Simulation summary

r2SCAN run on HgAl5 (space group P-6m2), on the lattice of HgGa5 finished: average nearest-neighbor distance ⟨dNN⟩ = 2.889 Å, mean distance between the aluminum site and the 12 closest atoms = 2.985 Å
PBEsol run on CoNi2Si6 (space group Immm), (001) in-plane biaxial strain of +1.5%, no out-of-plane cell relaxation finished: average nearest-neighbor distance ⟨dNN⟩ = 2.321 Å, shortest center-to-vertex distance in the Ni coordination polyhedron = 2.336 Å, maximum first-shell bond length around nickel = 2.349 Å
PBE run on SrPbY4O8 (space group Amm2), in the SrPbLa4O8 lattice finished: average nearest-neighbor distance ⟨dNN⟩ = 2.329 Å, mean distance between the yttrium site and the 6 closest atoms = 2.402 Å
PBEsol run on Ir4Ni4Ge3Si5 (space group Pm), sheared by +1.8% between the [100] and [001] axes finished: average nearest-neighbor distance ⟨dNN⟩ = 2.355 Å, shortest center-to-vertex distance in the Ni coordination polyhedron = 2.274 Å, maximum first-shell bond length around nickel = 2.958 Å